Computed values

| crystal | symmetry | theory | remark | highest optical phonon frequency at Γ [1/cm] |
|---|---|---|---|---|
| rhombohedral TaSi₄C₅ | No. 160 | PET-OMat-S (machine-learned potential) | without LO-TO splitting | 844 |